DFT results

According to PBEsol, CaLaNO in R3m, #160 has a frequency of the lowest Γ-point optical mode (negative values denote imaginary frequencies) of 120.5 cm-1, an orientationally averaged electronic relative permittivity ε$_{r}$,∞ of 6.172, an isotropic average of the lattice thermal conductivity tensor at 300 K of 4.552 W m⁻¹ K⁻¹, a phonon thermal conductivity perpendicular to the c-axis at 300 K of 5.093 W m⁻¹ K⁻¹, a κ$_{L}$,c(300 K) of 3.469 W m⁻¹ K⁻¹ and an average lattice thermal conductivity of the isotopically pure crystal at 300 K of 4.562 W m⁻¹ K⁻¹. At the PBEsol level, Ga$_{4}$In$_{2}$PSb$_{5}$ in P3m1, #156 (+1.2% biaxial strain in the (11-20) plane) shows a frequency of the lowest Γ-point optical mode (negative values denote imaginary frequencies) of 25.66 cm-1. At the PBEsol level, TaNbN in P4/nmm, #129 shows a frequency of the lowest Γ-point optical mode (negative values denote imaginary frequencies) of 99.98 cm-1. At the PBEsol level, Cs$_{2}$SeI$_{4}$ in I4/mmm, #139 shows a frequency of the lowest Γ-point optical mode (negative values denote imaginary frequencies) of 14.36 cm-1, an orientationally averaged electronic relative permittivity ε$_{r}$,∞ of 4.054 and a zero-frequency electronic refractive index (directional average) of 2.014. At the r2SCAN level, V4Mo2N3 in C2 shows a frequency of the lowest Γ-point optical mode (negative values denote imaginary frequencies) of 147.5 cm-1. At the r2SCAN level, LaZn$_{2}$Al$_{2}$ in P4/mmm, #123 (on the lattice of SrZn2Al2) shows a frequency of the lowest Γ-point optical mode (negative values denote imaginary frequencies) of 116.8 cm-1, a ρ$_{ph}$(300 K) in the ab plane of 15.36 μΩ·cm, a c-axis electron-phonon resistivity at 300 K of 20.64 μΩ·cm, a λ$_{ep}$ of 0.272 and an electron mean free path at 300 K of 13.65 nm. According to PBEsol, Ti$_{2}$CuNi$_{3}$Al$_{2}$ in P-4m2, #115 has a frequency of the lowest Γ-point optical mode (negative values denote imaginary frequencies) of 89.51 cm-1, a ρ$_{ph}$(300 K) in the ab plane of 43.51 μΩ·cm, a c-axis electron-phonon resistivity at 300 K of 42.48 μΩ·cm, a λ$_{ep}$ of 0.495 and an electron mean free path at 300 K of 2.919 nm. At the r2SCAN level, Ta$_{5}$Cu in Cmmm, #65 shows a frequency of the lowest Γ-point optical mode (negative values denote imaginary frequencies) of 88.64 cm-1.